r²SCAN run on ordered CdHf0.5Zr0.5N2 (space group Imma, #74), Imma site ordering, fraction of unlike pairs = 62% finished: volume per atom = 12.6 Å3/atom